| Compound | Symmetry | Functional | Seebeck coefficient α at 900 K without doping [μV K⁻¹] |
|---|---|---|---|
| Al5C3N | P6_3/mmc, #194 | r2SCAN with spin–orbit coupling | -727 |